At the DFT-PBEsol level, ScInB2O6 (space group R-3) shows a CBM effective mass of 0.68 m_e.
According to HSE06+D3, Al4Se4BrClI2 (space group P1) (cell parameters taken from Al4Te4BrClI2) (remark: doubtful) has a CBM effective mass of 0.54 m_e.
At the PBEsol+D3(BJ) level, B3 beryllium monosulfide (-1% (001) biaxial strain) shows a CBM effective mass of 0.35 m_e.
According to rVV10, C4H4Cl2HgN2O (space group P21/c) (at 3 GPa) has a CBM effective mass of 1.56 m_e.
At the DFT-r2SCAN level, CsY2TlTe4 (space group P-6m2) (-1.2% biaxial strain in the (0001) plane) shows a CBM effective mass of 0.55 m_e.
At the r2SCAN+D3(BJ) level, TlInCl6 (space group C2) (-3.6% biaxial strain in the (001) plane) shows a CBM effective mass of 0.82 m_e.
According to DFT-HSE06, Ca2ZnO3 (space group P-3m1) has a CBM effective mass of 0.38 m_e.
According to SCAN, Zr3Pt2NiSi3 (space group Imm2) has a CBM effective mass of 1.00 m_e.
At the DFT (LDA) level, CdGeO3 (cadmium metagermanate) (space group R-3c) (at 10 GPa) shows a CBM effective mass of 0.21 m_e.
According to rev-vdW-DF2, AgS2TaO7 (space group Cmcm) (+1.6% (100) biaxial strain) (remark: doubtful) has a CBM effective mass of 2.29 m_e.
At the r2SCAN+rVV10 level, BaPb3O4 (space group Cmmm) (remark: doubtful) shows a CBM effective mass of 0.17 m_e.
According to N12, Na2BePbP2 (space group P3m1) has a CBM effective mass of 0.44 m_e.